Computed values

[GGA-PBEsol] PtTe2 [P-3m1], (10-10) surface, 14.0 Å film: density of states within about 0.2 eV of the Fermi level = 0.392 states/eV per atom
[GGA-PBE] 1T-platinum diselenide [P-3m1], nanosheet, 4 layers (remark: doubtful): density of states within about 0.2 eV of the Fermi level = 0.196 states/eV per atom
[r2SCAN meta-GGA] HfTiSi2 [P21/m], (110) surface, 15.1 Å film: density of states within about 0.2 eV of the Fermi level = 0.521 states/eV per atom
[BLYP] orthorhombic CoNiAl2 [Pmma], (100) surface plane, 6.1 Å film: density of states within about 0.2 eV of the Fermi level = 0.585 states/eV per atom
[GGA-PBEsol] orthorhombic TiNbSi4 [F222]: density of states within about 0.2 eV of the Fermi level = 0.254 states/eV per atom
[r2SCAN meta-GGA] MoReS2Te2 [Imm2], (110) surface, 5.0 Å film: density of states within about 0.2 eV of the Fermi level = 0.482 states/eV per atom
[PBE+D3(BJ)] orthorhombic AuAg [Pmmn]: density of states within about 0.2 eV of the Fermi level = 0.296 states/eV per atom
[DFT-LDA] hexagonal CoAg [P-6m2]: density of states within about 0.2 eV of the Fermi level = 1.251 states/eV per atom, mean Fermi velocity = 2.856 10⁵ m/s, spin polarisation near the Fermi level = -76.94 %, largest spin moment on one atom = 1.827 μB
[GGA-PBEsol] fluorite-type Al2Cu, (110) surface plane, 12.3 Å film (remark: doubtful): density of states within about 0.2 eV of the Fermi level = 0.348 states/eV per atom
[PBE+rVV10L] C54 titanium disilicide, (001) surface plane, 8.6 Å film: density of states within about 0.2 eV of the Fermi level = 0.773 states/eV per atom
[GGA-PBE] rutile-type iridium oxide, (001) surface plane, 4.8 Å film: density of states within about 0.2 eV of the Fermi level = 1.078 states/eV per atom
[WC] Fe [Fm-3m], (001) surface, 7.3 Å film: density of states within about 0.2 eV of the Fermi level = 1.369 states/eV per atom, spin polarisation near the Fermi level = 1.07 %, largest spin moment on one atom = 2.351 μB
[GGA-PBE] orthorhombic VRuO4 [Cmmm]: density of states within about 0.2 eV of the Fermi level = 0.626 states/eV per atom
[GGA-PBEsol] Ti4C3N [R-3m], (11-20) surface, 7.6 Å film: density of states within about 0.2 eV of the Fermi level = 0.336 states/eV per atom
[WC] orthorhombic HfTaNbC3 [Imm2], (010) surface plane, 11.2 Å film: density of states within about 0.2 eV of the Fermi level = 0.413 states/eV per atom
[GGA-PBE] C54 titanium digermanide, (100) surface plane, 5.0 Å film: density of states within about 0.2 eV of the Fermi level = 0.727 states/eV per atom